Calculated properties

When Sb$_{4}$GaN$_{4}$As (I$\bar{4}$m2, No. 119) is calculated with PET-MAD-S 1.6 (machine-learned potential), the min. optical phonon freq. at Γ (imag. as negative) is -66.74 cm-1.

When Zr2NbSnS8 (P2/m) is calculated with HSE06+D3(BJ), the ΔH$_{f}$ is -1.3 eV/atom.

When nickel carbide (R$\bar{3}$c, No. 167) is calculated with SevenNet-l3i5 (machine-learned potential), the cell volume per atom is 10 Å³ per atom.

We ran optB86b-vdW+SOC on Pt$_{2}$TiW (Cmmm, No. 65) and found that its mean density of states in a window of roughly ±0.2 eV centred on E$_{F}$ is 0.635 states/eV per atom.